Calculated properties

Calculations on hafnium incorporated on the niobium sublattice in a sheet of triniobium octabromide (1 in 9) with r2SCAN+SOC (remark: doubtful) yield an E_vac − E_F of 4.5 eV.
With DFT (PBEsol), we obtain for the (101) surface of Ba3Ni2O6 in I4/mmm (11.4 Å film) (remark: doubtful) an E_vac − E_F of 4.1 eV.
Calculations on the FeIr3Zn2 (010) surface in Cmmm, orthorhombic (19.0 Å film) with hybrid DFT (HSE06) yield an E_vac − E_F of 4.9 eV.
With DFT (PBEsol), we obtain for a thin (001)-oriented layer of LaZn2In (about 8 Å thick (on the ordered crystal's own axes), with Sn for the outermost In) an E_vac − E_F of 3.3 eV.